Computed values

r2SCAN+rVV10 run on RuO₄/β-Si₃N₄(0001) with 6.0 F nm⁻² and 6.0 NH nm⁻², molecularly adsorbed at 0.67 per nm² (remark: not checked against measurements; the gap nearly closes, so it's sensitive to the cell and method) finished: E_slab+ads − E_slab − E_ads,free = -0.45 eV
transition-state theory on r2SCAN+rVV10 run on bare W(110), Mo(CO)6 adsorbed on a full inhibitor layer of 1-hexyne (bound by BuCCH → C6H9* + ½ H2; 5.4 per nm²), 1.48 nm² cell, gas at 10 Pa (remark: not checked against measurements; with estimated vibrations) finished: log10 of the fractional coverage of physisorbed or chemisorbed intact molecules in equilibrium with the gas at 250 °C, not counting reactions = -9.0
r2SCAN+rVV10 run on Sn at the coincidence interface between Cu(111) and bilayer graphene, substituting on the most open Cu site, one solute atom per 0.66 nm², matched at 12:13 surface cells, rotated by 16.1°, graphene strained by -1.5% and -1.5% (remark: not checked against measurements; an idealized interface, with no sites tried inside the graphene) finished: ΔE_seg (bulk Cu substitutional reference, negative = exothermic segregation) = -1.19 eV
CCSD(T)//ωB97X-D3(BJ) run on the gas-phase dissociative electron attachment e⁻ + WCl2Br → WCl2⁻ + Br (remark: not checked against measurements; includes a large, rough spin-orbit shift; a ground state's spin is unsure) finished: thermodynamic threshold energy at 0 K = 1.68 eV
DD-r2SCAN run on bixbyite indium oxide (Ia3̄, #206), scandium at the indium position (Sc(In)), energetically preferred configuration in each charge state (remark: the supercell may bias an open shell's anisotropy; not checked against measurements) finished: lowest principal elastic dipole moment at charge +1 and E_F = E_v (positive sign: defect expands the lattice) = -1.6 eV, median eigenvalue of P_ij for q = +1 and E_F = E_v (positive = lattice expansion) = 0.0 eV, elastic dipole tensor, max. principal value (q = +1, E_F at VBM, > 0 for expansion) = 1.6 eV
r2SCAN on HSE06 geometries run on 4H-silicon carbide, missing silicon atom neighboring a carbon antisite on the silicon site (v(Si)–C(Si)), 4H polytype, charge -2, spin 1, on the hexagonal site of Si and the quasi-cubic site of Si, about C1 symmetry, nucleus: C with 1 C at 1.57 Å and 2 Si at 1.89 Å, with the most spin finished: spin density integrated over the atom's Voronoi cell = 0.715 electrons
transition-state theory on HSE06-D3(BJ)//r2SCAN+rVV10 run on bare Ge(100), with buckled dimers (p(2×2)), SiH2Cl2 adsorbed, 1.28 nm² cell (remark: not checked against measurements) finished: Arrhenius E_des for intact molecular desorption at 250 °C = 0.56 eV, log10 of the first-order rate constant for molecular desorption in s⁻¹ at 150 °C = 9.2, log10 of the first-order rate constant for molecular desorption in s⁻¹ at 250 °C = 10.6, log10 of the first-order rate constant for molecular desorption in s⁻¹ at 350 °C = 11.4, log10 of the first-order rate constant for molecular desorption in s⁻¹ at 450 °C = 12.0
DFT-HSE06 run on Hf₀.₅Zr₀.₅O₂ (polar orthorhombic, Pca2_1) co-doped with Y on 3.12% and Sc on 3.12% of cation sites, with charge-compensating vacancies on 1.56% of the O sublattice, zero external stress, random alloy modelled by one Hf₁₅Zr₁₅YScO₆₃ SQS (remark: not checked against measurements) finished: calculated band gap (counting any defect levels) = 5.11 eV